First-principles data

formula  case  functional  remark  result
clean Cu(111)  reaction C2H2N3* + H2 → triazole + H* at a full inhibitor layer of 1,2,4-triazole (bound by triazole → C2H2N3* + ½ H2; 5.4 per nm²), 1.48 nm² cell, gas at 10 Pa  transition-state theory on rev-vdW-DF2//r²SCAN+rVV10  r2SCAN+rVV10 missed its lab check on layers' densities and losses; a higher saddle may lie on the way; a lower path may exist; an unconfirmed saddle; with estimated vibrations  log10 of the reverse rate constant in s⁻¹ (250 °C) 4.3; log10 of the reaction probability per collision (250 °C) -11.9
clean Ru(10-10)  reaction Hf(NMe2)4 → C8H23HfN4* + H* (by C-H scission; Hf(NMe2)4 = tetrakis(dimethylamido)hafnium) at a full inhibitor layer of aniline (bound by aniline → C6H6N* + ½ H2; 3.3 per nm²), less one molecule per cell,, 0.92 nm² cell, gas at 10 Pa  transition-state theory on rev-vdW-DF2//r²SCAN+rVV10  not checked against measurements; its electronic state is in doubt; r2SCAN+rVV10's magnetism here may be an artefact; with estimated vibrations  log10 of the reverse rate constant in s⁻¹ (250 °C) 6.0; log10 of the reaction probability per collision (250 °C) -7.4
clean Mo(110)  reaction [C6H12BO2]* + MoCl5 → Cl* + [C6H12BO2]MoCl4* at a full inhibitor layer of pinacolborane (bound by HBpin → BC6H12O2* + ½ H2; 2.6 per nm²), 1.54 nm² cell, gas at 10 Pa  transition-state theory on rev-vdW-DF2//r²SCAN+rVV10  not checked against measurements; each molecule is taken to wait as the bound ion; from a constrained structure, not a true saddle; its electronic state is in doubt; the top is only an upper limit; the top may be a constrained point on the way into the layer; with estimated vibrations  log10 of the reverse rate constant in s⁻¹ (400 °C) -2.8
bare TiN(100)  reaction RuO4 → RuO3* + O* at a full inhibitor layer of (dimethylamino)dimethyl(octyl)silane (bound by SiMe2(nOct)(NMe2) → SiC12H28N* + ½ H2; 1.1 per nm²), 1.78 nm² cell, gas at 10 Pa  transition-state theory on optB88-vdW//r²SCAN+rVV10  not checked against measurements; from a constrained structure, not a true saddle; other bonds change too; with estimated vibrations  log10 of the reverse rate constant in s⁻¹ (250 °C) 11.3; log10 of the reaction probability per collision (250 °C) 0.0
a-Al₂O₃ with an OH site density of 7.2 sites/nm²  reaction C8H11O3Si* + H2 → C8H12O3Si + H* at a full inhibitor layer of trimethoxy(phenyl)silane (bound by SiPh(OMe)3 + H* → SiC8H11O2* + CH4O; 1.8 per nm²), 1.11 nm² cell, gas at 10 Pa  transition-state theory on rev-vdW-DF2//r²SCAN+rVV10  r2SCAN+rVV10 missed its lab check on layers' densities and losses; crowded by its periodic images; one patch of a glass that a learned potential made; other bonds change too; the slab has a lower form; with estimated vibrations  log10 of the reverse rate constant in s⁻¹ (250 °C) 10.2
hydroxylated (-111) surface of monoclinic HfO₂ with terminal and bridging OH coverages of 2.3 and 2.3 nm⁻², respectively  reaction [C4H9S]* + MoO2Cl2 → Cl* + [C4H9S]MoO2Cl* at a full inhibitor layer of butanethiol (bound by BuSH + OH* → C4H9S* + H2O; 3.8 per nm²), less one molecule per cell,, 1.31 nm² cell, gas at 10 Pa  transition-state theory on optB88-vdW//r²SCAN+rVV10  not checked against measurements; from a constrained structure, not a true saddle; in the adsorbed product the ligand only bridges to the surface; with estimated vibrations  log10 of the reverse rate constant in s⁻¹ (400 °C) 7.6
clean W(110)  reaction C4H9S* + H2O → BuSH + OH* at a full inhibitor layer of butanethiol (bound by BuSH → C4H9S* + ½ H2; 6.1 per nm²), 1.48 nm² cell, gas at 10 Pa  transition-state theory on r²SCAN+rVV10  this method missed its lab check on layers' densities and losses  log10 of the reverse rate constant in s⁻¹ (250 °C) 11.6; Arrhenius activation energy of desorption of the gaseous product (250 °C) 1.08 eV; log10 of the prefactor of desorption of the gaseous product in s⁻¹ (250 °C) 18.7; log10 of the rate constant of desorption of the gaseous product in s⁻¹ (250 °C) 8.3; log10 of the reaction probability per collision (250 °C) -11.4
native cobalt oxide, modelled as wurtzite CoO(0001) with 5.7 bridging OH/nm²  reaction O-H* + MoO2Cl2 → O-MoO2Cl* + HCl at a full inhibitor layer of 3-hexyne (bound by hexyne + H* → C6H11*; 2.8 per nm²), less one molecule per cell,, 1.40 nm² cell, gas at 10 Pa  transition-state theory on r²SCAN+rVV10  not checked against measurements; other bonds change too; with estimated vibrations  log10 of the reverse rate constant in s⁻¹ (400 °C) 10.0